DFT results

formula & space group & case & functional & calculated band gap [eV] \\
\hline
AuTa₅ & Cmmm, orthorhombic & (100) surface plane, 5.1 Å film & HISS & 0.0 \\